DFT results

r2SCAN+rVV10 predicts that Fm-3m ZrO2(111) on monolayer HfS2 (remark: this method missed its lab check) has an optical dielectric constant of the film along the surface normal of 5.34.
r2SCAN+rVV10 predicts that TiO2 (101) (P4_2/mnm) deposited on Ru (0001) (remark: carriers leaked into the film; this method missed its lab check) has an optical dielectric constant of the film along the surface normal of 7.48.
r2SCAN+rVV10 predicts that BaF2 (111) deposited on Ir (110) (remark: this method missed its lab check) has an optical dielectric constant of the film along the surface normal of 2.30.
r2SCAN+rVV10 gives Ca(OH)2 (0001) deposited on RuO2 (100) (remark: this method missed its lab check) an optical dielectric constant of the film along the surface normal of 2.49.
r2SCAN+rVV10 predicts that P4/nmm BiOCl(001) on monolayer MoS2 (remark: this method missed its lab check) has an optical dielectric constant of the film along the surface normal of 4.76.
r2SCAN+rVV10 gives ferroelectric orthorhombic ZrO2 (100) deposited on tetragonal MoO2 (001) (remark: this method missed its lab check) an optical dielectric constant of the film along the surface normal of 4.90.
r2SCAN+rVV10 predicts that epitaxial ZrO2 deposited on Si (001) (remark: not checked against measurements) has an optical dielectric constant of the film along the surface normal of 4.90.
r2SCAN+rVV10 predicts that Pnma LaScO3(100) on Fm-3m Al(110) (remark: this method missed its lab check) has an optical dielectric constant of the film along the surface normal of 4.65.
r2SCAN+rVV10 gives YF3 (010) deposited on TiC (100) (remark: this method missed its lab check) an optical dielectric constant of the film along the surface normal of 2.59.
r2SCAN+rVV10 gives Y2SiO5 (11-1) deposited on Ru (10-11) (remark: this method missed its lab check) an optical dielectric constant of the film along the surface normal of 3.34.
r2SCAN+rVV10 predicts that P63mc BeO(10-10) on I41/amd Mo2N(100) (remark: this method missed its lab check) has an optical dielectric constant of the film along the surface normal of 2.95.
r2SCAN+rVV10 gives monoclinic HfO2 (11-1) deposited on WSi2 (001) (remark: this method missed its lab check) an optical dielectric constant of the film along the surface normal of 4.52.
r2SCAN+rVV10 gives AlN (10-10) deposited on hexagonal Co (10-11) (remark: this method missed its lab check) an optical dielectric constant of the film along the surface normal of 4.20.
r2SCAN+rVV10 predicts that cubic C (111) deposited on Al (111) (remark: this method missed its lab check) has an optical dielectric constant of the film along the surface normal of 5.83.
r2SCAN+rVV10 predicts that triclinic HfZrO4 (001) deposited on Ni (110) (remark: this method missed its lab check) has an optical dielectric constant of the film along the surface normal of 4.52.
r2SCAN+rVV10 predicts that P42/mnm TiO2(101) on Fm-3m Rh(111) (remark: this method missed its lab check) has an optical dielectric constant of the film along the surface normal of 7.46.
r2SCAN+rVV10 predicts that CaZrO3 (010) deposited on TiAl (110) (remark: this method missed its lab check) has an optical dielectric constant of the film along the surface normal of 4.23.
r2SCAN+rVV10 gives hexagonal Si3N4 (0001) deposited on Pd (111) (remark: this method missed its lab check) an optical dielectric constant of the film along the surface normal of 4.11.
r2SCAN+rVV10 predicts that epitaxial HfO2 deposited on Si (001), with 6 added O atoms (remark: not checked against measurements) has an optical dielectric constant of the film along the surface normal of 4.52.
r2SCAN+rVV10 predicts that Pm-3m BaZrO3(100) on Fm-3m Ag(100) (remark: this method missed its lab check) has an optical dielectric constant of the film along the surface normal of 4.51.
r2SCAN+rVV10 predicts that tetragonal HfO2 (001) deposited on Ni (100) (remark: this method missed its lab check) has an optical dielectric constant of the film along the surface normal of 4.44.
r2SCAN+rVV10 predicts that Pnma YF3(010) on P42/mnm RuO2(100) (remark: this method missed its lab check) has an optical dielectric constant of the film along the surface normal of 2.59.
r2SCAN+rVV10 gives LaOF (001) deposited on Pd (100) (remark: this method missed its lab check) an optical dielectric constant of the film along the surface normal of 3.15.
r2SCAN+rVV10 gives Mg(OH)2 (0001) deposited on MoTe2 monolayer (remark: this method missed its lab check) an optical dielectric constant of the film along the surface normal of 2.55.